DFT results

With r2SCAN, we obtain for TaRu on Si(110) an interface energy of -0.02 J/m².

With r2SCAN, we obtain for S in place of As at the interface of Pt(001) on GaAs(001) (0.78×10¹⁴ per cm²) (remark: an idealized interface; this method failed its lab check on Si and Ge) a shift of the electron barrier (doped less clean) of -0.04 eV.

Calculations on Sc4C3(100) covered by TaAs(001) with r2SCAN+rVV10 with HSE06 band edges (remark: this method failed a lab check: a barrier's change between two metals on one substrate) yield an electron barrier of 0.60 eV and a hole barrier of 0.37 eV.

With r2SCAN+rVV10 with HSE06 band edges, we obtain for CuAu(101) on a Mg-ended KMgF3(001) (cubic perovskite type) substrate an electron barrier of 4.84 eV.

Calculations on the ZrO2–largely disordered Pb interface, with 7 O/nm² at the interface with r2SCAN (remark: a learned potential made the glass) yield a work function of the parted electrode of 4.740 eV.

Calculations on the cubic C(110)/In4Sn3O12(001) interface with r2SCAN+rVV10 with HSE06 band edges yield a valence offset (film less substrate) of 1.33 eV and a conduction offset (film less substrate) of 3.85 eV.

Calculations on Pm-3m RuAl(110) on P42/mnm TiO2(110) with r2SCAN+rVV10 yield a shortest distance across of 1.82 Å and an interface dipole of -0.43 eV.

With r2SCAN, we obtain for interfacial P_Si in the graded model of SiO2 on Si(001) (1.69 x 10^14 cm^-2) (remark: includes band bending; an idealized interface; this method failed its lab check) a potential step from the dopant (rise of SiO2's bands against Si's) of -0.58 eV.

With r2SCAN with HSE06 band edges, we obtain for LaSi2 on BeTe(001) (remark: this method failed a lab check: a barrier's change between two contacts on one III–V crystal; this method failed a lab check: a barrier's change between two nitrides or other such compounds on Si or Ge) an electron barrier of 1.42 eV and a hole barrier of 0.98 eV.

With r2SCAN, we obtain for Hf5Sn3 on 6H-SiC(0001) an interface energy of 1.66 J/m².

Calculations on a Hf0.6Al0.4O1.31N0.33/4H-SiC stack with r2SCAN with hybrid band edges (remark: a learned potential made the glass) yield a hole barrier of 1.276 eV.

Calculations on In(001)/4H SiC(11-20) with r2SCAN+rVV10 yield a shortest distance across of 2.24 Å and an interface dipole of -0.91 eV.

Calculations on the InP0.375As0.625–Al0.3125In0.6875As heterointerface, (110) orientation, at the in-plane lattice constant of AlP0.3125Sb0.6875 with HSE06 with spin–orbit coupling yield an electron barrier from the first layer into the second of 0.220 eV, a hole barrier from the first layer into the second of 0.055 eV, a computed first layer's gap of 0.712 eV and a computed second layer's gap of 0.987 eV.

Calculations on N_Ge or N_Si substitutional defect at the Ti5Si3(0001)/Si0.5Ge0.5(111) interface (1.88 x 10^14 cm^-2) with HSE06 (remark: another sort of site lies lower; the contact is strongly strained; a lone dopant may differ; an idealized interface; the same calculation in r2SCAN failed its lab check) yield an energy relative to the main interface site (in place of Si, in the interior of Si0.5Ge0.5) of 4.28 eV, an energy relative to the main interface site (in place of Si, in the third atomic layer of Si0.5Ge0.5) of 3.07 eV, an energy relative to the main interface site (in place of Si, in the second atomic layer of Ti5Si3) of 0.00 eV and an energy relative to the main interface site (in place of Si, in the interior of Ti5Si3) of 3.60 eV.

With r2SCAN+rVV10 with HSE06 band edges, we obtain for the NaO(10-10)/LiI(100) interface a valence offset (film less substrate) of -0.09 eV and a conduction offset (film less substrate) of -1.08 eV.

With HSE06 with spin–orbit coupling, we obtain for InAs/In0.0625Ga0.9375Sb on GaSb(001) an electron barrier from the first layer into the second of 0.824 eV, a hole barrier from the first layer into the second of -0.587 eV, a computed first layer's gap of 0.263 eV and a computed second layer's gap of 0.499 eV.

With r2SCAN, we obtain for B substituting for Si at the CoSi2(001)/Si(001) interface with a half monolayer of Co (1.69 x 10^14 cm^-2) (remark: another sort of site lies lower; the contact is strongly strained; an idealized interface; this method failed its lab check) an energy relative to the main interface site (in place of Si, in the interior of CoSi2) of 1.23 eV.

Calculations on Al(001) on Ge(001) with r2SCAN (remark: an idealized interface; this method failed its lab check) yield an electron barrier of 0.16 eV and a hole barrier of 0.19 eV.

With r2SCAN, we obtain for TiCu on AlSb(001) an interface energy of 0.52 J/m².

Calculations on TmMg(100)/KH(100) with r2SCAN+rVV10 (remark: this method failed a lab check: work of separation) yield a work of separation of 0.53 J/m².

With r2SCAN+rVV10 with HSE06 band edges, we obtain for PtSeS/WSi2N4 bilayer (remark: this method failed a lab check: barrier for holes) a hole barrier from the lower sheet into the upper of 1.018 eV.

With r2SCAN, we obtain for the HfO2–crystalline AlTi interface, with 4.5 O/nm² at the interface (remark: a learned potential made the glass; this method failed its lab check) an effective work function of 3.809 eV.

Calculations on the InP(100)/InGaP2(001) [zincblende (100)] interface, fit 4 with r2SCAN+rVV10 with HSE06 band edges (remark: not checked against measurements) yield a valence offset (film less substrate) of -0.03 eV and a conduction offset (film less substrate) of -0.43 eV.

Calculations on Rh(001) on N-ended Ta2N(−12−11) (ε-Fe2N structure) with r2SCAN+rVV10 (remark: this method failed its lab check) yield a work of separation of 4.75 J/m², a work of adhesion (at most twice the metal's surface energy) of 4.75 J/m² and a contact angle of 57 degrees.